First-principles data

formula, space group, system, functional, result
Sr2Ni4GaGe, Pmm2, 1/1 superlattice, PET-OMat-S (machine-learned potential), G_VRH 24.79 GPa; Young's modulus (Voigt–Reuss–Hill average) 64.94 GPa; Γ-point frequency of the computational cell's topmost phonon branch 285.8 cm^-1; Poisson's ratio νH in the Hill approximation 0.310; polycrystalline longitudinal sound velocity 3.909 km s⁻¹; shear sound speed (polycrystalline) 2.052 km s⁻¹
Ca2SnPbAsP, Pm, 2/2 superlattice, DFT (PBEsol), volume 26.4 Å³ per atom
TaIrP, Pnma, -, r2SCAN meta-GGA, D(E) averaged from about 0.4 eV below to about 0.4 eV above EF 0.621 states/eV per atom
Nb2CoIrSi2, P-4m2, 1/1 superlattice, PET-OMat-S (machine-learned potential), formation energy from the elements -0.62 eV atom⁻¹